Calculated properties

Fe2Se3 (R-3) by MACE-MPA-0 (machine-learned potential) -> bulk modulus 36 GPa
Al3Te2Se2 (C2/m), in the unit cell of Sc3Te2Se2 by PBEsol -> bulk modulus 38 GPa
Ba2Bi2O7 (Imma) by MACE-MPA-0 (machine-learned potential) -> bulk modulus 80 GPa
Cs2MnF4 (I4/mmm) by HSEsol -> bulk modulus 38 GPa